First-principles data

ordered Cd0.5Zn0.5Rh (space group Fm-3m)
functional: HISS
density of states within about 0.2 eV of the Fermi level: 0.408 states/eV per atom
shear modulus (Hill average): 65.61 GPa
Young's modulus (Hill average): 174.5 GPa
elastic constant C11: 224.2 GPa
elastic constant C12: 144.6 GPa
elastic constant C44: 91.75 GPa

Ba1 Si1 Zn3 (space group R3m)
functional: DFT (r2SCAN)
density of states within about 0.2 eV of the Fermi level: 0.446 states/eV per atom

ZrCu4Al (space group F-43m)
functional: MS2
density of states within about 0.2 eV of the Fermi level: 0.582 states/eV per atom

Cu1 Ni1 Sr1 Zn1 (space group R3m)
functional: hybrid DFT (HSE06)
density of states within about 0.2 eV of the Fermi level: 0.403 states/eV per atom
mean Fermi velocity: 6.616 10⁵ m/s

ordered Hf0.5Ti0.5MoN (space group Pm)
functional: DFT (PBEsol)
density of states within about 0.2 eV of the Fermi level: 0.446 states/eV per atom
shear modulus (Hill average): 148.2 GPa
Young's modulus (Hill average): 374.1 GPa
Drude plasma energy (mean over directions): 4.367 eV
resistivity times mean free path, ρλ (mean over directions): 11.99 10⁻¹⁶ Ω m²
Poisson's ratio (Hill average): 0.262

CoCuGa2 (space group I-4m2)
functional: hybrid DFT (HSE06)
density of states within about 0.2 eV of the Fermi level: 0.220 states/eV per atom
mean Fermi velocity: 7.286 10⁵ m/s

Au2 Bi1 Ca2 P1 (space group P3m1), at 4 GPa
functional: optB86b-vdW
density of states within about 0.2 eV of the Fermi level: 0.104 states/eV per atom

ordered Ba0.5Ca0.5ZnAl (space group P-3m1)
functional: AM05
density of states within about 0.2 eV of the Fermi level: 0.476 states/eV per atom